Q: What does r2SCAN give for intermetallic Y3Mg3Au2Al in P-62m, hexagonal?
A: The unscreened intraband plasma energy is 3.80 eV, the smallest principal Drude plasma energy ħω_p is 2.94 eV, the first (lowest) plasmon energy is 11.99 eV, the plasmonic figure of merit −ε′/ε″ at 633 nm is 0.46, the total solar absorptance of an opaque surface is 36 % and the light transmittance τv of a 10 nm layer is 27 %.

Q: What does r2SCAN give for calcium iridium phosphide (CaIrP) in Pmc21, orthorhombic?
A: The unscreened intraband plasma energy is 3.09 eV, the smallest principal Drude plasma energy ħω_p is 1.78 eV, the first (lowest) plasmon energy is 17.20 eV, the total solar absorptance of an opaque surface is 55 %, the light transmittance τv of a 10 nm layer is 39 % and the width of the hyperbolic region is 0.20 eV.

Task: estimate the r2SCAN result for intermetallic Mg6PtAg in R-3m, rhombohedral.
Answer: unscreened intraband plasma energy 6.99 eV, smallest principal Drude plasma energy ħω_p 6.83 eV, first (lowest) plasmon energy 12.04 eV, plasmonic figure of merit −ε′/ε″ at 633 nm 0.35, total solar absorptance of an opaque surface 27 % and light transmittance τv of a 10 nm layer 18 %

Task: estimate the r2SCAN result for intermetallic Sc3Ni6In2 in Im-3m, cubic.
Answer: unscreened intraband plasma energy 2.20 eV, first (lowest) plasmon energy 13.37 eV, plasmonic figure of merit −ε′/ε″ at 633 nm 0.44, total solar absorptance of an opaque surface 37 %, light transmittance τv of a 10 nm layer 23 % and average interband ε₂ between 800 and 2500 nm 48

Task: estimate the r2SCAN result for intermetallic YMg2Pd4Sn in R-3m, rhombohedral.
Answer: unscreened intraband plasma energy 4.64 eV, smallest principal Drude plasma energy ħω_p 3.74 eV, first (lowest) plasmon energy 12.84 eV, plasmonic figure of merit −ε′/ε″ at 633 nm 0.67, total solar absorptance of an opaque surface 38 % and light transmittance τv of a 10 nm layer 38 %

Q: What does r2SCAN give for yttrium ruthenium iridium boride (Y2Ru4IrB4) in Fmmm, orthorhombic?
A: The unscreened intraband plasma energy is 3.27 eV, the smallest principal Drude plasma energy ħω_p is 2.62 eV, the first (lowest) plasmon energy is 20.51 eV, the total solar absorptance of an opaque surface is 45 %, the light transmittance τv of a 10 nm layer is 33 % and the width of the hyperbolic region is 0.00 eV.

Q: What does r2SCAN give for RhPd2Al4 in Cmmm?
A: The unscreened intraband plasma energy is 5.49 eV, the smallest principal Drude plasma energy ħω_p is 4.98 eV, the first (lowest) plasmon energy is 17.87 eV, the plasmonic figure of merit −ε′/ε″ at 633 nm is 0.51, the total solar absorptance of an opaque surface is 38 % and the light transmittance τv of a 10 nm layer is 37 %.

Q: What does r2SCAN give for Sc4CoPt3 in I4/mmm?
A: The unscreened intraband plasma energy is 4.84 eV, the smallest principal Drude plasma energy ħω_p is 4.60 eV, the first (lowest) plasmon energy is 12.61 eV, the plasmonic figure of merit −ε′/ε″ at 633 nm is 0.44, the total solar absorptance of an opaque surface is 41 % and the light transmittance τv of a 10 nm layer is 41 %.

Task: estimate the r2SCAN result for scandium palladium arsenide (ScPd7As2) in I4/mmm, tetragonal.
Answer: unscreened intraband plasma energy 4.02 eV, smallest principal Drude plasma energy ħω_p 3.89 eV, plasmonic figure of merit −ε′/ε″ at 633 nm 0.02, total solar absorptance of an opaque surface 44 %, light transmittance τv of a 10 nm layer 21 % and width of the hyperbolic region 0.00 eV

Task: estimate the r2SCAN result for Ca6Mg5Al in Immm.
Answer: unscreened intraband plasma energy 4.44 eV, smallest principal Drude plasma energy ħω_p 4.24 eV, first (lowest) plasmon energy 10.10 eV, plasmonic figure of merit −ε′/ε″ at 633 nm 0.52, total solar absorptance of an opaque surface 32 % and light transmittance τv of a 10 nm layer 37 %

Task: estimate the r2SCAN result for intermetallic YAuAl in P-6m2, hexagonal.
Answer: unscreened intraband plasma energy 3.87 eV, smallest principal Drude plasma energy ħω_p 3.68 eV, first (lowest) plasmon energy 12.72 eV, plasmonic figure of merit −ε′/ε″ at 633 nm 0.21, total solar absorptance of an opaque surface 44 % and light transmittance τv of a 10 nm layer 36 %

Task: estimate the r2SCAN result for intermetallic Sc4CoRh3 in P4/mmm, tetragonal.
Answer: unscreened intraband plasma energy 3.81 eV, smallest principal Drude plasma energy ħω_p 3.66 eV, first (lowest) plasmon energy 11.47 eV, plasmonic figure of merit −ε′/ε″ at 633 nm 0.30, total solar absorptance of an opaque surface 43 % and light transmittance τv of a 10 nm layer 40 %